{"formula": "aqueous cleavage of the Si-O bond of SiH-O at a corner of the cage Si4O6, whose other corners bear H (a cluster model of hydrogen silsesquioxane) by H3PO4", "case": "3 additional explicit H₂O, etchant at 1 mol L⁻¹, associative reaction path", "xc": "r2SCAN-D4/SMD//B3LYP-D4", "remark": "this method missed its lab check", "Gibbs free energy of association of the separated reactants into the reactant complex at 25 °C [kJ mol⁻¹]": 27.4, "relative Gibbs energy of the intermediate adduct (25 °C, separated reactants taken as zero) [kJ mol⁻¹]": 34.3, "free energy of the second transition state (Si–O bond breaking and 2 hydrogen transfers) with respect to the isolated reactants at 25 °C [kJ mol⁻¹]": 33.1, "Gibbs free energy change from the separated reactants to the product complex at 25 °C [kJ mol⁻¹]": -64.9}
{"formula": "gaseous TaMeCl", "case": "name: chloro(methyl)tantalum", "xc": "ωB97M-V without VV10//ωB97X-D3(BJ)", "remark": "a ground state's spin is unsure", "permanent dipole moment (PDM) [D]": 1.90}